Sc6InGa2S3 (space group C2/m) was studied in GGA-PBEsol, where its speed of sound (longitudinal, polycrystalline) equals 5.758 km s⁻¹, its transverse acoustic velocity v_T in polycrystalline form equals 3.221 km s⁻¹ and its Debye characteristic temperature from elastic data equals 399.1 K.
rock-salt TiN (space group Fm-3m) (-1.2% biaxial strain in the (111) plane) was studied in WC, where its electronic DOS in a window of about ±0.2 eV centered on the Fermi energy equals 0.407 states/eV per atom and its Fermi velocity averaged over the Fermi surface equals 7.188 10⁵ m/s.
ZrSi2C3 (space group Imm2) was studied in AM05, where its mean atomic volume equals 12.0 Å³ per atom.
Within DFT-LDA, tetragonal W₂VSi₂ (space group No. 127) is found to have an electronic DOS in a window of about ±0.2 eV centered on the Fermi energy of 0.814 states/eV per atom.